Simulation summary

formula  space group  system  functional  remark  result
an extra Ta atom in amorphous Ru72B28  -  relaxed from the largest voids, mean over sites  DFT (r2SCAN)  a learned potential made the glass  net atomic charge of Ta at its resting site from Bader analysis 1.51 e; atomic volume of Ta at its relaxed site from Bader analysis 12.3 Å³; magnetic moment of Ta at rest (not at a saddle point) 0 μB; minimum interatomic distance to Ta at its resting site 2.42 angstrom
clean Ta(110)  -  surface Ta atom (bonded to H and 10 Ta; level with the adsorbate-free surface's top heavy atom; one of 3 alike) beside reacted SiH3(NiPr2) (split into C6H14NSi (on Ta) and 3 × H (on Ta)), surface concentration Γ = 0.81 nm⁻²  r²SCAN on r²SCAN+rVV10 geometries  other products may be lower  net Bader charge of the tantalum atom in the ground state 0.05 e; Q_Bader of Ta (final state, incl. core-hole charge) -0.64 e; initial-state ΔBE(Ta 4f7/2) range across like atoms (max − min) 0.14 eV
HfO4Zr  No. 7  defect pair of a Ta substitutional on Hf and a Si substitutional on Hf (Ta_Hf–Si_Hf), polar orthorhombic phase, Hf and Zr in alternate (001) planes, charge +1, atom: Ta with 7 O at 1.91 to 2.29 Å, part of the defect  DFT (r2SCAN)  -  net Bader charge on Ta in the ground state 2.95 e
W  No. 223  Ta at a substitutional site (Ta_W), energetically preferred site among the inequivalent ones  DFT (r2SCAN)  -  Bader charge on Ta 0.88 e; atomic magnetic moment of tantalum 0 μB; defect relaxation volume 1.8 Å³; minimum Ta-W distance 2.55 angstrom